- Cd2Se3TeZn2 (No. 5): vdW-DF-C09 conduction-band effective mass 0.07 m_0
- CdO6Si2Sn (No. 148): r2SCAN+rVV10 conduction-band effective mass 1.02 m_0
- β-magnesium pyrophosphate: PBEsol conduction-band effective mass 0.46 m_0
- C14H18Br2At2N2 (No. 2), uniaxially strained by -1.5% along [100]: PBEsol (remark: doubtful: the cell isn't fully relaxed) conduction-band effective mass 3.62 m_0
- hexachlorobenzene (C6Cl6), biaxially strained by +1% in the (100) plane: LDA (remark: doubtful) conduction-band effective mass 4.63 m_0
- zinc metasilicate (No. 62): PBEsol conduction-band effective mass 0.32 m_0
- C8Si7Sn (No. 160), biaxially strained by +2% in the (0001) plane: r2SCAN (remark: doubtful: two programs disagree under PBEsol) conduction-band effective mass 0.54 m_0
- MgZrN2 (I41/amd): LDA conduction-band effective mass 0.24 m_0
- Cs3KO6Rb2 (No. 44): PBEsol conduction-band effective mass 0.60 m_0
- CdKLiSe2 (No. 12): LDA conduction-band effective mass 0.19 m_0
- beta-KrF2 (P42/mnm), at 4 GPa: MGGAC conduction-band effective mass 1.04 m_0
- CdF6MgRb2 (No. 225), biaxially strained by +1% in the (001) plane: HSE06 conduction-band effective mass 0.53 m_0
- InScAl2N4 (P3m1): AK13 conduction-band effective mass 0.43 m_0
- IrTeF (P3m1): r2SCAN+rVV10 conduction-band effective mass 0.97 m_0
- AsB2Sb (No. 8), uniaxially strained by +1% along [100]: HSE12s conduction-band effective mass 0.29 m_0
- gadolinium niobate (No. 15), uniaxially strained by +2% along [010]: PBEsol (remark: doubtful) conduction-band effective mass 3.41 m_0
- AlInSe2 (No. 122), external pressure of 0.5 GPa: WC conduction-band effective mass 0.33 m_0
- PtS7Sn3Te (No. 160), uniaxial strain ∥ [0001]: +3%, transverse dimensions constant: HSE06 (remark: doubtful: two programs disagree under PBEsol) conduction-band effective mass 0.50 m_0
- Cs4K2PSb (No. 187), uniaxially strained by +1% along [0001]: r2SCAN conduction-band effective mass 0.20 m_0
- W3Se2Te4 (P3m1): r2SCAN+rVV10 conduction-band effective mass 0.43 m_0
- Ag2InGaO4 (P-3m1): PBEsol conduction-band effective mass 0.30 m_0
- PbS2Zn (No. 122): r2SCAN (remark: doubtful) conduction-band effective mass 0.45 m_0
- CuZnScO3 (P3m1): r2SCAN+D3(BJ) conduction-band effective mass 0.28 m_0
- α-cristobalite silica: r2SCAN conduction-band effective mass 0.53 m_0; vs lab value: SiO2 (amorphous): electron mass = 0.5 m_e (film, tunnelling effective mass, thermally grown thin oxide, Fowler-Nordheim tunnelling)